DFT (PBEsol) predicts that S substituting for Se (3-fold site) in a sheet of SbSe2 (1 in 48) has an electron affinity of 4.1 eV. DFT-LDA predicts that the (001) surface plane of SnTiS4 (P21/c) (t_film = 12.2 Å) has an electron affinity of 5.3 eV. DFT-LDA predicts that the (11-20) surface plane of InKSbH (R3m) (t_film = 6.8 Å) has an electron affinity of 3.5 eV. r2SCAN+rVV10 predicts that the (11-20) surface of Mn2SnF6 (P-31m) (8.3 Å film) has an electron affinity of 2.4 eV. DFT-LDA predicts that the (100) surface of Cd2SeTe (Pmn21) (6.7 Å film) has an electron affinity of 4.0 eV. DFT (r2SCAN) gives the (001) surface plane of AlGa2ScO6 (C2/c) (t_film = 7.7 Å) an electron affinity of 3.7 eV. DFT (PBEsol) predicts that the (100) surface of GeSiC2 (Ama2) (7.9 Å film) has an electron affinity of 4.6 eV. r2SCAN+D3(BJ) gives the (100) surface plane of VCdO3 (Pnma) (t_film = 7.1 Å) an electron affinity of 3.5 eV. DFT (r2SCAN) predicts that the (010) surface plane of ordered In0.5Al0.5Se (P-1) (t_film = 15.1 Å) has an electron affinity of 3.9 eV. HSEsol gives the (010) surface of SrCF (C2/m) (8.1 Å film) an electron affinity of 0.9 eV. vdW-DF3-opt1 predicts that the (11-20) surface plane of TiSi2C3 (P3m1) (t_film = 7.8 Å) has an electron affinity of 4.2 eV. BEEF-vdW predicts that the (010) surface plane of CuBSSe (Cc) (t_film = 3.6 Å) has an electron affinity of 4.0 eV.